Computed values

Q: What does RPBE give for a (010)-oriented surface of orthorhombic MgZr₂N₃ (Pnma)?
A: The DFT-RPBE CO adsorption energy is -0.43 eV.